Computed values

CsK2AsO4 [I-42m, tetragonal], +0.5% strain applied along the [110] axis | MACE-MPA-0 (machine-learned potential) | strain energy 0.028 meV atom⁻¹ | uniaxial stress σ (positive in tension) 0.085 GPa
In4Al3As4P3 [R3m, rhombohedral], at p = 1.5 GPa | PBEsol | average volume per atom 24.2 Å³/atom
VWS3Se [P3m1], at 4 GPa | r2SCAN+D3(BJ) | electronic density of states near the Fermi level (within about 0.4 eV) 0.187 states/eV per atom | spin polarisation in the vicinity of the Fermi level -49.58 % | maximum local spin moment 0.885 μ_B
AuScO2 [R-3m, rhombohedral] | B3LYP | elastic stiffness constant C44 24.43 GPa | Voigt-Reuss-Hill Poisson ratio ν_VRH 0.342 | polycrystalline longitudinal sound velocity 5.060 km/s | polycrystalline shear wave velocity 2.483 km/s | θ_D^el 342.2 K
CsBe4As2P [C2/m, monoclinic] | HSE06 | computed VBM–CBM gap 0.63 eV
Ba2RuPbS6 [P4/mmm, tetragonal], at p = 2 GPa | MACE-MPA-0 (machine-learned potential) | average volume per atom 25.0 Å³/atom
barium nickelate [P6_3mc, hexagonal], under biaxial strain of +1% in the (10-10) plane | PBEsol (remark: doubtful) | electron effective mass 1.42 m₀
V2CrCo9 [P4/mmm, tetragonal] | PBEsol | formation enthalpy -0.15 eV/atom
MnNi2Al3 [P4/mmm, tetragonal] | PBEsol | electronic density of states near the Fermi level (within about 0.4 eV) 0.476 states/eV per atom | Hill-averaged shear modulus G_H 86.09 GPa | Hill-averaged Young's modulus 219.7 GPa | elastic stiffness constant C11 263.2 GPa | elastic stiffness constant C12 100.1 GPa | elastic stiffness constant C13 139.7 GPa
BaAu2SiS3Se [P1, triclinic], at the lattice parameters of BaAg2SiS3Se | HSE06 | onset of the high-absorption region (α ≥ 10/μm) 2.801 eV | reflectivity R(λ = 589 nm) 23.87 % | refractive index n (λ = 589 nm) 2.907 | extinction coefficient k at 589 nm 0.092 | refractive index n (λ = 193 nm) 2.227 | extinction coefficient k at 193 nm 1.642
In2SnBr2I4 [C2/m, monoclinic] | PBEsol | formation enthalpy -0.63 eV/atom
KTlC2O6 [R-3, rhombohedral] | HSE06 (remark: doubtful: it includes the strain energy of another functional's geometry) | formation enthalpy -1.40 eV/atom